DFT results

Calculations on N2 adsorbed on Rh(111) already carrying 9.9 O adatoms per square nanometre (1.01 nm² cell) with optB88-vdW//rev-vdW-DF2 (remark: the same calculation in rev-vdW-DF2 missed its lab check on clean surfaces; the search may have missed a lower arrangement of the layer) yield an adsorption energy ΔE_ads (exothermic negative) of -0.19 eV.
Calculations on the gas-phase reaction between MoOCl3 and atomic H yielding MoOCl2 and HCl by abstraction with CCSD(T)//ωB97X-D3(BJ) (remark: the same calculation in ωB97M-V missed its lab check on activation energies; its basis overbinds saddles with such heavy atoms, so the barrier is probably too low) yield a TS enthalpy relative to isolated reactants (triplet surface, T = 298 K) of 22.3 kJ/mol.
With HSE06, we obtain for the hydrogen–vacancy complex (H(i)–V(Ga)) in GaN (charge +1, spin 3/2, about Cs symmetry, nucleus: Ga with 4 N at 1.93 to 1.94 Å, 1.94 Å from the atom with the most spin, mean of 2 alike, the higher in isotropic coupling's size of 2 such) (remark: a state with opposed spins is lower; the ground state is unsure; the isotropic part lacks core polarization) a ⁶⁹Ga isotropic hyperfine coupling of -35.6 MHz and an anisotropic part (A∥ − a_iso)/2 of the ⁶⁹Ga hyperfine interaction of -0.37 MHz.
With HSE06 on r2SCAN+rVV10 geometries, we obtain for a free-standing (101) film of 8 cation layers cut from polar orthorhombic (Pca21) HfO2 (polar axis c, with 2 × (F⁻ added on the positive face and O replaced by F on the negative face) per 36 Å² cell) (remark: not checked against measurements; it may have no barrier to the lower form; only metastable; the k-mesh can miss a band edge) an ionization energy (IE) of the surface toward which the polarization points of 7.78 eV, an ionisation energy at the polarisation's negative face of 7.21 eV, a P+ surface electron affinity of 3.26 eV, an EA of the negatively polarized surface of 2.70 eV and a computed bandgap (counting any surface states) of 4.52 eV.